Computed values

BaPbTi2O6 [P4mm], neutral titanium-site vacancy, 30-site supercell, all Δμ = 0 relative to the elemental phases by PET-MAD-S 1.6 (machine-learned potential) -> defect formation energy 13.38 eV
Sc4Ir7Si6 [Im-3m], neutral nitrogen interstitial, 34-site supercell, all Δμ = 0 relative to the elemental phases by SevenNet-l3i5 (machine-learned potential) -> defect formation energy 0.44 eV
ordered In0.75Ga0.25P0.25Sb0.75 [Pmm2], neutral antimony-site vacancy (site 2 of 3), 32-site supercell, all Δμ = 0 relative to the elemental phases by PET-MAD-S 1.6 (machine-learned potential) -> defect formation energy 2.12 eV
ordered Ga1.5Al0.5O3 [Cm], neutral oxygen-site vacancy (site 4 of 6), 30-site supercell, all Δμ = 0 relative to the elemental phases by MACE-MPA-0 (machine-learned potential) -> defect formation energy 6.31 eV
ordered Mo0.5W0.5Se2 [P-6m2], neutral selenium-site vacancy (next to 3 Mo), 24-site supercell, all Δμ = 0 relative to the elemental phases by PET-OMat-S+D3(BJ) (machine-learned potential) -> defect formation energy 3.31 eV
NaSi2N3 [Cm], neutral nitrogen-site vacancy (5-fold site), 36-site supercell, all Δμ = 0 relative to the elemental phases by r2SCAN meta-GGA (remark: doubtful) -> defect formation energy 5.29 eV
Nb3MoS4Se4 [Pm], neutral selenium-site vacancy (site 2 of 4), 24-site supercell, all Δμ = 0 relative to the elemental phases by PBE+D3(BJ) -> defect formation energy 2.82 eV
CdZnSnO4 [Imma], neutral cadmium-on-tin antisite defect, 28-site supercell, all Δμ = 0 relative to the elemental phases by revTPSS (remark: doubtful: it includes the strain energy of another functional's geometry) -> defect formation energy 4.61 eV
Co2NiSi6 [P-3m1], neutral silicon-site vacancy (next to 3 Co, 1 Ni and 6 Si), 36-site supercell, all Δμ = 0 relative to the elemental phases by DFT (PBEsol) -> defect formation energy 2.54 eV
YSc2InN4 [I-4m2], neutral scandium-on-indium antisite defect, 32-site supercell, all Δμ = 0 relative to the elemental phases by DFT-LDA (remark: doubtful: it includes the strain energy of another functional's geometry) -> defect formation energy -4.76 eV
Zr2Pt3S3Se7 [P3m1], neutral Pt vacancy (site 1 of 3), 45-atom cell, from the pure elements by PET-OMat-S (machine-learned potential) (remark: doubtful: it includes the strain energy of another functional's geometry) -> defect formation energy 3.82 eV
FeSi-type RuSi [P2_13], neutral ruthenium-on-silicon antisite defect, 32-site supercell, μ_Si at the Si-rich limit by DFT (PBE) -> defect formation energy 4.21 eV
B2NP [Cm], neutral boron-site vacancy (site 6 of 6), 24-site supercell, all Δμ = 0 relative to the elemental phases by DFT (PBEsol) -> defect formation energy 2.76 eV
ordered In0.8Ga0.2P [Cm], neutral indium-on-phosphorus antisite defect (site 1 of 5), 30-site supercell, all Δμ = 0 relative to the elemental phases by r2SCAN meta-GGA -> defect formation energy 3.05 eV
AlTaO4 [Pbcn], neutral Al vacancy, 48-atom cell, from the pure elements by r2SCAN meta-GGA -> defect formation energy 13.20 eV
Ca3ZnCu2O6 [P2/m], neutral oxygen-site vacancy (site 4 of 4), 24-site supercell, all Δμ = 0 relative to the elemental phases by DFT (PBE) -> defect formation energy 2.23 eV
SrZn2Sb2 [P-3m1], neutral strontium-site vacancy, 30-site supercell, all Δμ = 0 relative to the elemental phases by r2SCAN meta-GGA (remark: doubtful: it includes the strain energy of another functional's geometry) -> defect formation energy 3.58 eV
ordered MoS1.25Se0.75 [Pm], neutral hydrogen interstitial, 24-site supercell, all Δμ = 0 relative to the elemental phases by vdW-DF-cx (remark: doubtful: it includes the strain energy of another functional's geometry) -> defect formation energy 1.27 eV
PtPdSe4 [P2/m], neutral platinum-site vacancy, 24-site supercell, all Δμ = 0 relative to the elemental phases by r2SCAN meta-GGA (remark: doubtful: it includes the strain energy of another functional's geometry) -> defect formation energy 2.80 eV
MnBi2Te4 [R-3m], neutral manganese-site vacancy, 28-site supercell, all Δμ = 0 relative to the elemental phases by PET-OMat-S (machine-learned potential) (remark: doubtful: it includes the strain energy of another functional's geometry) -> defect formation energy -0.15 eV
chalcopyrite ZnSiP2 [I-42d], neutral Si-on-Zn antisite, 32-atom cell, from the pure elements by r²SCAN+D3(BJ) (remark: doubtful: it includes the strain energy of another functional's geometry) -> defect formation energy 2.36 eV
CaCuP [P6_3/mmc], neutral calcium-site vacancy, 24-site supercell, all Δμ = 0 relative to the elemental phases by r²SCAN+rVV10 -> defect formation energy 3.82 eV
ordered WSi1.5Ge0.5 [Amm2], neutral silicon-on-tungsten antisite defect (next to 2 Ge and 8 Si), 36-site supercell, all Δμ = 0 relative to the elemental phases by MACE-MPA-0 (machine-learned potential) -> defect formation energy 3.73 eV
MoSi2-type Ti2Zn [I4/mmm], neutral Ti vacancy, 27-atom cell, Zn-rich by PET-OMat-S (machine-learned potential) -> defect formation energy 2.14 eV